DFT results

crystal & symmetry & method & remark & net moment [μB per atom] \\
\hline
MgV₂B₆ & R3̄m & r2SCAN & - & 0.00 \\
Ti3Ta3C5 & Cm & r2SCAN & - & 0.00 \\
Y₁₇MnGa₅HfO₃₆ & Cm & r2SCAN & the magnetic order is undecided & 0.08 \\
BaZn₃O₄ & R3̄m & r2SCAN+rVV10 & - & 0.00 \\
NaTi2Nb2N5 & C2/m & r2SCAN & - & 0.00 \\
Sr4InAs3Te & Pbam & r2SCAN+rVV10 & - & 0.00 \\
RbIrGa4Ge2 & P4/mmm & r2SCAN & - & 0.00 \\
Ni₂GaSi & Fm3̄m & r2SCAN & - & 0.00 \\